Computed values

At the HISS level, the (110) surface of BaGeP2 [I-42d] (10.2 Å film) shows an ionization potential (IP) of 4.67 eV.
At the r²SCAN+D3(BJ)+SOC level, the (110) face of MgY2Te4 [C2/m, #12] (12.2 Å thin film) shows an ionization potential (IP) of 5.35 eV.